Calculated properties

Within DFT-PBE, V$_{N}^{0}$ (next to 3 Al and 3 In) in AlInScN$_{3}$ (P3m1) (supercell size: 24 atoms, reference: pure elements) (remark: doubtful: it includes the strain energy of another functional's geometry) is found to have a ΔE$_{f}$ of 2.36 eV.
the AlCoRuTa (110) surface (P4mm) (6.6 Å thick film) was studied in DFT-PBE, where its surface energy γ equals 1.97 J m-2.
Within DFT-PBEsol, the WTiO$_{5}$ (100) surface (Pmn2$_{1}$) (9.4 Å thick film) is found to have an E$_{vac}$ − E$_{VBM}$ of 6.52 eV.
Within DFT-PBE, a (110) surface slab of FeCo (ca. 10 Å thick, outermost iron exchanged for palladium) is found to have a vacuum work function of 4.96 eV.
A neutral Y vacancy in LaYO3 (P3m1) (30-atom cell, from the pure elements) was studied in MACE-MPA-0 (machine-learned potential), where its ΔE$_{f}$ equals 9.72 eV.
Within DFT-PBEsol, Nb$_{Mo}$ in Al$_{5}$Mo (R-3c) (1-in-8 replacement) (remark: doubtful: it includes the strain energy of another functional's geometry) is found to have an energy of substitution of -0.24 eV.
A neutral Si vacancy (site 4 of 5) in GeSi5C5Sn (P3m1) (36-atom cell, from the pure elements) was studied in DFT-PBEsol, where its ΔE$_{f}$ equals 6.63 eV.
the SnCuAs$_{2}$ (110) surface (I-42d) (6.2 Å thick film) was studied in DFT-PBE, where its vacuum work function equals 4.81 eV.